Simulation summary

Task: estimate the GGA-PBEsol result for Mn3Ge in Pm-3n (+2% uniaxial strain along [001]).
Answer: density of states within about 0.2 eV of the Fermi energy 1.430 states/eV per atom, spin polarisation near the Fermi level 41.17 %, max. atomic spin moment ms 0.968 μB, strain energy 3.263 meV/atom and uniaxial stress (+ tensile, − compressive) 4.527 GPa
In the lab, unstrained Mn3Ge (hexagonal, P63/mmc) shows an ordered moment of 2 μB (for Mn, neutron diffraction).

Q: What does LDA give for tetragonal Nb3Ga2 in P4/mbm, No. 127?
A: The density of states within about 0.2 eV of the Fermi energy is 0.404 states/eV per atom.

Task: estimate the MS2 result for tetragonal BiBa2NbO6 in P4/mmm, No. 123.
Answer: density of states within about 0.2 eV of the Fermi energy 0.123 states/eV per atom

Q: What does r²SCAN give for CuCo7 in P4/mmm?
A: The density of states within about 0.2 eV of the Fermi energy is 0.689 states/eV per atom, the spin polarisation near the Fermi level is -63.23 % and the max. atomic spin moment ms is 1.891 μB.

Task: estimate the revTPSS result for tetragonal FeMn2CSn in P4/mmm, No. 123.
Answer: density of states within about 0.2 eV of the Fermi energy 0.807 states/eV per atom, spin polarisation near the Fermi level -0.25 % and max. atomic spin moment ms 1.312 μB

Task: estimate the GGA-PBEsol result for B2 LaMg in Pm-3m (-0.5% biaxial strain in the (110) plane).
Answer: density of states within about 0.2 eV of the Fermi energy 1.033 states/eV per atom, mean magnitude of the group velocity on the Fermi surface 3.516 10⁵ m/s, strain energy 0.322 meV/atom and direction-averaged in-plane stress σip (positive for tension) -0.416 GPa

Q: What does SCAN give for tetragonal Cu2NF in P-4m2, No. 115 (biaxial ε∥ = +3%, (001) plane)?
A: The density of states within about 0.2 eV of the Fermi energy is 0.345 states/eV per atom and the mean magnitude of the group velocity on the Fermi surface is 3.489 10⁵ m/s.

Task: estimate the GGA-PBEsol result for orthorhombic WTaSi in Cmcm, No. 63.
Answer: density of states within about 0.2 eV of the Fermi energy 0.518 states/eV per atom

Task: estimate the optB88-vdW result for CrTiCN in R3m (-2% biaxial strain in the (0001) plane).
Answer: density of states within about 0.2 eV of the Fermi energy 0.732 states/eV per atom, mean magnitude of the group velocity on the Fermi surface 2.191 10⁵ m/s and spin polarisation near the Fermi level 40.32 %

Task: estimate the GGA-PBE result for monoclinic Pt3NiGe2Si2 in Pm, No. 6 ([010] axis strained uniaxially by +3.6%).
Answer: density of states within about 0.2 eV of the Fermi energy 0.294 states/eV per atom and uniaxial stress (+ tensile, − compressive) 4.558 GPa

Task: estimate the GGA-PBE result for orthorhombic Ti3VSi4 in Pmmm, No. 47 (+3% biaxial strain in (010), no Poisson relaxation) (remark: doubtful: the average over energy may be far from the value at the Fermi level itself, and can even change the other way).
Answer: density of states within about 0.2 eV of the Fermi energy 0.714 states/eV per atom

Task: estimate the GGA-PBEsol result for cubic MnZn in Pm-3m, No. 221 (biaxial ε∥ = +1%, (110) plane).
Answer: density of states within about 0.2 eV of the Fermi energy 0.521 states/eV per atom, mean magnitude of the group velocity on the Fermi surface 2.814 10⁵ m/s, max. atomic spin moment ms 2.812 μB, strain energy 2.165 meV/atom and direction-averaged in-plane stress σip (positive for tension) 2.798 GPa
Measurements on unstrained Mn0.50Zn0.50 (alloy, β1, CsCl type, Pm-3m) find an ordered moment of 3.4 μB (for Mn, canted, total Mn moment, neutron diffraction).